{"formula": "MnGe", "sg": "P6/mmm, #191", "xc": "r2SCAN meta-GGA", "formation energy per atom [eV atom⁻¹]": -0.10}
{"formula": "Sr3Li4Si2N6", "sg": "C2/m, #12", "xc": "r2SCAN+rVV10", "formation energy per atom [eV atom⁻¹]": -1.12}
{"formula": "OsGd2", "sg": "Pnma, #62", "xc": "r2SCAN meta-GGA", "formation energy per atom [eV atom⁻¹]": -0.13}
{"formula": "NiGeTeO6", "sg": "P42nm, #102", "xc": "r2SCAN+U", "formation energy per atom [eV atom⁻¹]": -1.46}
{"formula": "KBaMg2Si2", "sg": "P4mm", "xc": "r2SCAN meta-GGA", "formation energy per atom [eV atom⁻¹]": -0.25}
{"formula": "Zn2SiSe4", "sg": "I-42m, #121", "xc": "r2SCAN+rVV10", "formation energy per atom [eV atom⁻¹]": -0.68}
{"formula": "NiCoAs", "sg": "P-62m, #189", "xc": "r2SCAN meta-GGA", "formation energy per atom [eV atom⁻¹]": -0.14}
{"formula": "OsV3Ta2", "sg": "R-3m, #166", "xc": "r2SCAN meta-GGA", "formation energy per atom [eV atom⁻¹]": -0.37}